DFT results

the cubic KZnF3(100)/orthorhombic PdP2O6(210) heterointerface was studied in r2SCAN+rVV10 with HSE06 band edges, where its E_v(film) - E_v(substrate) equals -1.34 eV and its E_c(film) - E_c(substrate) equals 1.08 eV. Within r2SCAN+rVV10 with HSE06 band edges, the tetragonal MgF2(110)/tetragonal ScVO4(100) heterointerface is found to have an E_v(film) - E_v(substrate) of -2.37 eV and an E_c(film) - E_c(substrate) of 3.12 eV. Within r2SCAN+rVV10 with HSE06 band edges, the cubic ZnS(110)/orthorhombic InGaN2(100) [wurtzite (11-20)] heterointerface is found to have an E_v(film) - E_v(substrate) of -0.287 eV and an E_c(film) - E_c(substrate) of 1.52 eV. the cubic LiCl(100)/hexagonal GaN(10-10) heterointerface was studied in r2SCAN+rVV10 with HSE06 band edges, where its E_v(film) - E_v(substrate) equals -2.25 eV and its E_c(film) - E_c(substrate) equals 2.44 eV. the cubic MgAl2O4(111)/rhombohedral MnTiO3(01-12) heterointerface was studied in r2SCAN+rVV10 with HSE06 band edges, where its E_v(film) - E_v(substrate) equals -1.68 eV and its E_c(film) - E_c(substrate) equals 2.23 eV. the cubic RbBr(100)/orthorhombic Na3AgO2(001) heterointerface was studied in r2SCAN+rVV10 with HSE06 band edges, where its E_v(film) - E_v(substrate) equals -3.05 eV and its E_c(film) - E_c(substrate) equals 0.0202 eV. the cubic KCl(100)/rhombohedral Tl2O(0001) heterointerface was studied in r2SCAN+rVV10 with HSE06 band edges, where its E_v(film) - E_v(substrate) equals -2.43 eV and its E_c(film) - E_c(substrate) equals 3.20 eV. the TiO2(110) [P4_2/mnm]/tetragonal ScVO4(101) heterointerface, lattice match 3 was studied in r2SCAN+rVV10 with HSE06 band edges, where its E_v(film) - E_v(substrate) equals 0.178 eV and its E_c(film) - E_c(substrate) equals -0.587 eV. the orthorhombic ZnSiN2(010)/cubic Cu3TaS4(110) heterointerface was studied in r2SCAN+rVV10 with HSE06 band edges, where its E_v(film) - E_v(substrate) equals -0.826 eV and its E_c(film) - E_c(substrate) equals 1.21 eV. Within r2SCAN+rVV10 with HSE06 band edges, the cubic AgBr(110)/cubic AlAs(110) heterointerface, lattice match 2 is found to have an E_v(film) - E_v(substrate) of -0.921 eV and an E_c(film) - E_c(substrate) of -0.956 eV. the monoclinic SrBi2O4(100)/cubic LiI(110) heterointerface was studied in r2SCAN+rVV10 with HSE06 band edges, where its E_v(film) - E_v(substrate) equals -0.920 eV and its E_c(film) - E_c(substrate) equals -2.35 eV. the tetragonal HfO2(101)/trigonal Hf2N2S(0001) heterointerface was studied in r2SCAN+rVV10 with HSE06 band edges, where its E_v(film) - E_v(substrate) equals -2.15 eV and its E_c(film) - E_c(substrate) equals 2.41 eV. Within r2SCAN+rVV10 with HSE06 band edges, the cubic SrO(100)/monoclinic As2Te3(001) heterointerface, lattice match 2 is found to have an E_v(film) - E_v(substrate) of -1.51 eV and an E_c(film) - E_c(substrate) of 2.60 eV. the monoclinic HfO2(11-1)/orthorhombic Rb2PtS2(013) heterointerface was studied in r2SCAN+rVV10 with HSE06 band edges, where its E_v(film) - E_v(substrate) equals -2.58 eV and its E_c(film) - E_c(substrate) equals 0.670 eV. the tetragonal La2O2Te(101)/tetragonal ZnF2(110) heterointerface was studied in r2SCAN+rVV10 with HSE06 band edges, where its E_v(film) - E_v(substrate) equals 6.14 eV and its E_c(film) - E_c(substrate) equals 2.60 eV. the cubic SrO(100)/HfO2(010) [Pbca] heterointerface was studied in r2SCAN+rVV10 with HSE06 band edges, where its E_v(film) - E_v(substrate) equals -0.162 eV and its E_c(film) - E_c(substrate) equals -1.40 eV. the orthorhombic LaScO3(111)/tetragonal BaTiO3(210) heterointerface, lattice match 3 was studied in r2SCAN+rVV10 with HSE06 band edges, where its E_v(film) - E_v(substrate) equals -0.0655 eV and its E_c(film) - E_c(substrate) equals 2.49 eV. the cubic BeSe(110)/post-perovskite CaPtO3(110) heterointerface was studied in r2SCAN+rVV10 with HSE06 band edges, where its E_v(film) - E_v(substrate) equals -0.150 eV and its E_c(film) - E_c(substrate) equals 0.0772 eV. the cubic BaTe(100)/cubic Si(100) heterointerface was studied in r2SCAN+rVV10 with HSE06 band edges, where its E_v(film) - E_v(substrate) equals -0.841 eV and its E_c(film) - E_c(substrate) equals 0.0873 eV. the TiO2(101) [I4_1/amd]/orthorhombic CsS(101) heterointerface was studied in r2SCAN+rVV10 with HSE06 band edges, where its E_v(film) - E_v(substrate) equals -1.62 eV and its E_c(film) - E_c(substrate) equals -0.726 eV. the tetragonal Na2HgO2(001)/InSe(0001) [P6_3/mmc] heterointerface was studied in r2SCAN+rVV10 with HSE06 band edges, where its E_v(film) - E_v(substrate) equals 0.617 eV and its E_c(film) - E_c(substrate) equals 2.29 eV. the cubic BN(110)/orthorhombic PbZrO3(100) heterointerface was studied in r2SCAN+rVV10 with HSE06 band edges, where its E_v(film) - E_v(substrate) equals -1.68 eV and its E_c(film) - E_c(substrate) equals 0.580 eV. the cubic LiCl(100)/cubic GaP(100) heterointerface was studied in r2SCAN+rVV10 with HSE06 band edges, where its E_v(film) - E_v(substrate) equals -3.32 eV and its E_c(film) - E_c(substrate) equals 2.36 eV. Within r2SCAN+rVV10 with HSE06 band edges, the tetragonal SrHCl(001)/cubic CaS(100) heterointerface is found to have an E_v(film) - E_v(substrate) of -0.766 eV and an E_c(film) - E_c(substrate) of 0.880 eV. Within r2SCAN+rVV10 with HSE06 band edges, the cubic CeO2(110)/cubic LaAlO3(110) heterointerface is found to have an E_v(film) - E_v(substrate) of -0.436 eV and an E_c(film) - E_c(substrate) of -1.83 eV. the cubic ZnSe(110)/orthorhombic ScAlN2(010) [wurtzite (10-10)] heterointerface, lattice match 2 was studied in r2SCAN+rVV10 with HSE06 band edges, where its E_v(film) - E_v(substrate) equals 0.245 eV and its E_c(film) - E_c(substrate) equals -1.62 eV. Within r2SCAN+rVV10 with HSE06 band edges, P42/mnm TiO2(110) on P21/m HfS3(001) is found to have an E_v(film) - E_v(substrate) of -1.66 eV and an E_c(film) - E_c(substrate) of -0.225 eV. Fm-3m CsF(110) on Immm CsS(101), fit 2 was studied in r2SCAN+rVV10 with HSE06 band edges, where its E_v(film) - E_v(substrate) equals -3.11 eV and its E_c(film) - E_c(substrate) equals 1.54 eV. P63/mmc MoSe2(0001) on C2/c BiO2(100) was studied in r2SCAN+rVV10 with HSE06 band edges, where its E_v(film) - E_v(substrate) equals 0.908 eV and its E_c(film) - E_c(substrate) equals 0.000620 eV. Within r2SCAN+rVV10 with HSE06 band edges, the perovskite GdScO3(100)/perovskite YScO3(001) heterointerface, lattice match 4 (remark: 4f levels left out) is found to have an E_v(film) - E_v(substrate) of -0.468 eV and an E_c(film) - E_c(substrate) of -0.489 eV. Within r2SCAN+rVV10 with HSE06 band edges, Fm-3m NaBr(100) on P3121 Te(10-10) is found to have an E_v(film) - E_v(substrate) of -2.25 eV and an E_c(film) - E_c(substrate) of 2.67 eV. Within r2SCAN+rVV10 with HSE06 band edges, the cubic CdS(100)/monoclinic V2Se9(110) heterointerface is found to have an E_v(film) - E_v(substrate) of -0.819 eV and an E_c(film) - E_c(substrate) of -0.242 eV.